Simulation summary

The reaction O-Mn(EtCp)* + HCOOH → O-Mn(O2CH)* + EtCpH (co-reactant's ligand exchange; following O-H* + Mn(EtCp)2 → O-Mn(EtCp)* + EtCpH; the grafted Mn is bonded to one O and one OH of the surface) on α-cristobalite SiO2(101) with 4.9 single silanols per nm² (1.63 nm² cell) was studied in transition-state theory on ωB97M-V//r2SCAN+rVV10 (remark: r2SCAN+rVV10 missed its lab check on barriers), where its log10 of the rate of crossing the barrier in s⁻¹ (from the gas at 1 Torr, per free site, 300 °C) equals 4.5, its log10 of the rate of crossing the barrier in s⁻¹ (from the gas at 1 Torr, per free site, 400 °C) equals 4.0, its log10 of the rate constant of crossing the barrier in s⁻¹ (from the adsorbed state, 100 °C) equals 5.3, its log10 of the rate constant of crossing the barrier in s⁻¹ (from the adsorbed state, 200 °C) equals 7.0, its log10 of the rate constant of crossing the barrier in s⁻¹ (from the adsorbed state, 300 °C) equals 8.0 and its log10 of the rate constant of crossing the barrier in s⁻¹ (from the adsorbed state, 400 °C) equals 8.8.
A Cl–Sr defect pair (Cl(O)–Sr(Zr)) in monoclinic zirconium dioxide (charge state +4, 3-fold coordinated O site, C1 symmetry) was studied in RPBE at r2SCAN's lattice, where its mean distance from Cl to 2 O neighbours (for the defect's Cl) equals 1.713 Å.